DFT results

With scalar-relativistic r²SCAN, we obtain for the Fe–Os pair (neutral atoms, isolated) (lowest electronic state located, positive if the negative end points away from Os) a net electric dipole at a pair distance of 1.3 Å of -0.10 D, a net electric dipole at a pair distance of 1.4 Å of 0.01 D, a net electric dipole at a pair distance of 1.5 Å of 0.03 D, a net electric dipole at a pair distance of 1.6 Å of 0.12 D, a net electric dipole at a pair distance of 1.8 Å of -0.67 D and a net electric dipole at a pair distance of 2 Å of -1.04 D.
Calculations on the reaction Mo(N(CH3)2)* → Mo(CH3NCH2)* + H* on Mo/N-terminated β-Mo2N(001) with rev-vdW-DF2 (remark: the barrier may be too low, as DFT didn't follow the whole path) yield a C-H bond length in the transition state (breaking bond) of 1.57 angstrom, a TS imaginary mode frequency with a frozen slab (absolute value) of 834 cm^-1, a net Bader charge of the adsorbate at the transition state of 0.04 e and a ZPE correction to E_a,fwd of -0.18 eV.
With rev-vdW-DF2, we obtain for the CH2NH adsorbate on the Si termination of hexagonal MoSi2(10-11) a nearest-neighbour C_ads–Si_surf distance of 1.93 angstrom, a nearest-neighbour N_ads–Si_surf distance of 1.84 angstrom, a nearest-neighbour N_ads–Mo_surf distance of 2.28 angstrom, a d(C–H) in the adsorbate of 1.10 angstrom, a d(C–N) in the adsorbate of 1.50 angstrom and a d(N–H) in the adsorbate of 1.02 angstrom.
With HSE, we obtain for a F interstitial defect adjacent to a substitutional Au dopant (F_i–Au_Si) in c-silicon (charge +1, spin 1/2, about Cs symmetry, nucleus: Si with 3 Si at 2.34 Å and 1 Au at 2.46 Å, with the most spin) (remark: the isotropic part lacks core polarization) a ²⁹Si isotropic hyperfine coupling constant of -91.1 MHz and an A_dip(²⁹Si) (A∥ = A_iso + 2A_dip) of -37.7 MHz.